Computed values

r²SCAN+rVV10 predicts that a substrate-free ZrO2 film with a thickness of 8 cation layers, cut parallel to the (101) plane of the polar Pca21 crystal (polar axis ∥ c, bare, relaxed in-plane cell, as-cut areas, +/− faces defined by as-cut P) (remark: this method missed its lab check; the film left that phase as it relaxed, and what it became depends on the search) has a change from the bulk in the spacing between cation layers 1 and 2 (counted from the polarization's positive face) of -28.3 %, a change from the bulk in the spacing between cation layers 2 and 3 (counted from the polarization's positive face) of 21.2 %, a change from the bulk in the spacing between cation layers 3 and 4 (counted from the polarization's positive face) of -17.8 %, a change from the bulk in the spacing between cation layers 4 and 5 (counted from the polarization's positive face) of 15.9 %, a change from the bulk in the spacing between cation layers 5 and 6 (counted from the polarization's positive face) of -17.8 % and a change from the bulk in the spacing between cation layers 6 and 7 (counted from the polarization's positive face) of 21.2 %. r²SCAN+rVV10 predicts that a substrate-free HfO2 film with a thickness of 3 cation layers, cut parallel to the (111) plane of the polar Pca21 crystal (polar axis along c, 1×2 supercell, 1 O²⁻ transferred from the negative to the positive surface per 90 Å²) (remark: not checked against measurements) has a change from the bulk in the spacing between cation layers 1 and 2 (counted from the polarization's positive face) of 2.0 % and a change from the bulk in the spacing between cation layers 2 and 3 (counted from the polarization's positive face) of -0.5 %. r²SCAN+rVV10 gives a freestanding corundum-type Al2O3 (α phase, R-3c) nanosheet with (10-10) faces and a thickness of 12 cation layers ((a, b, c) = (4.8, 4.8, 13.0) Å for indexing, 2:1 F-for-O exchange on both faces, 2 O replaced per face per 62 Å² cell) (remark: not checked against measurements) a change from the bulk in the spacing between cation layers 1 and 2 (counted from the surface, mean of both faces) of -3.1 %, a change from the bulk in the spacing between cation layers 2 and 3 (counted from the surface, mean of both faces) of 3.8 %, a change from the bulk in the spacing between cation layers 3 and 4 (counted from the surface, mean of both faces) of -1.5 %, a change from the bulk in the spacing between cation layers 4 and 5 (counted from the surface, mean of both faces) of 0.6 %, a change from the bulk in the spacing between cation layers 5 and 6 (counted from the surface, mean of both faces) of -0.4 % and a change from the bulk in the spacing between cation layers 6 and 7 (counted from the surface, mean of both faces) of 0.3 %. r²SCAN+rVV10 predicts that a substrate-free Hf0.5Zr0.5O2 film with a thickness of 8 cation layers, cut parallel to the (001) plane of the polar Pca21 crystal (polar along c, alternating Hf/Zr cation planes, lateral lattice relaxed (areas as cut), bare surfaces named after the polarization direction as cut) (remark: this method missed its lab check; the film left that phase as it relaxed, and what it became depends on the search) has a change from the bulk in the spacing between cation layers 1 and 2 (counted from the polarization's positive face) of 4.1 %, a change from the bulk in the spacing between cation layers 2 and 3 (counted from the polarization's positive face) of 5.9 %, a change from the bulk in the spacing between cation layers 3 and 4 (counted from the polarization's positive face) of 4.2 %, a change from the bulk in the spacing between cation layers 4 and 5 (counted from the polarization's positive face) of 5.3 %, a change from the bulk in the spacing between cation layers 5 and 6 (counted from the polarization's positive face) of 4.2 % and a change from the bulk in the spacing between cation layers 6 and 7 (counted from the polarization's positive face) of 5.9 %. r²SCAN+rVV10 gives a freestanding (001)-oriented rutile GeO2 (P42/mnm) film 10 cation layers thick (2 by 2 cell, each surface having taken up 4 H2O for every 78 Å²) (remark: not checked against measurements) a change from the bulk in the spacing between cation layers 1 and 2 (counted from the surface, mean of both faces) of -9.7 %, a change from the bulk in the spacing between cation layers 2 and 3 (counted from the surface, mean of both faces) of 5.4 %, a change from the bulk in the spacing between cation layers 3 and 4 (counted from the surface, mean of both faces) of -2.9 %, a change from the bulk in the spacing between cation layers 4 and 5 (counted from the surface, mean of both faces) of 2.0 % and a change from the bulk in the spacing between cation layers 5 and 6 (counted from the surface, mean of both faces) of -1.6 %. r²SCAN+rVV10 predicts that a (0001) slab in vacuum with 6 cation layers cleaved from bulk wurtzite GaN (space group P6_3mc) (2×2 slab, Cl⁻ on the positive side and H⁺ on the negative side, each at a coverage of 4 per 35 Å²) (remark: not checked against measurements; the relaxation didn't fully converge) has a change from the bulk in the spacing between cation layers 1 and 2 (counted from the polarization's positive face) of 0.3 %, a change from the bulk in the spacing between cation layers 2 and 3 (counted from the polarization's positive face) of 0.4 %, a change from the bulk in the spacing between cation layers 3 and 4 (counted from the polarization's positive face) of 0.5 %, a change from the bulk in the spacing between cation layers 4 and 5 (counted from the polarization's positive face) of 0.5 % and a change from the bulk in the spacing between cation layers 5 and 6 (counted from the polarization's positive face) of 0.8 %. r²SCAN+rVV10 gives a free-standing (0001) film of 6 cation layers cut from wurtzite (P63mc) ZnO (2×2 cell, with 1 × (F⁻ added on the positive face and H⁺ added on the negative face) per 36 Å² cell) (remark: not checked against measurements) a change from the bulk in the spacing between cation layers 1 and 2 (counted from the polarization's positive face) of -3.7 %, a change from the bulk in the spacing between cation layers 2 and 3 (counted from the polarization's positive face) of -2.3 %, a change from the bulk in the spacing between cation layers 3 and 4 (counted from the polarization's positive face) of -2.1 %, a change from the bulk in the spacing between cation layers 4 and 5 (counted from the polarization's positive face) of -2.0 % and a change from the bulk in the spacing between cation layers 5 and 6 (counted from the polarization's positive face) of -1.8 %.